Simulation summary

DFT (r2SCAN) run on Si in Fd-3m, Si-site S at a perfect (undissociated) screw dislocation, Burgers vector 1/2⟨110⟩, line along ⟨110⟩, core structure: glide set, reconstructed with a double period, one defect per 15.4 Å of line finished: d_min(S–X) in bulk, X = any neighboring atom, charge state +1 = 2.44 angstrom, net charge on the sulfur atom from Löwdin population analysis, for the bulk defect with total charge +1 = -0.08 e, local magnetic moment of S in the bulk host, charge state +1 (Hirshfeld partitioning) = 0.06 Bohr magnetons